According to DFT (PBEsol), diffusion of Ir atoms in bulk Ir (remark: the same calculation in r2SCAN missed its lab check) has a migration barrier of the Ir vacancy of 2.80 eV and a migration barrier of the Ir self-interstitial of 0.12 eV.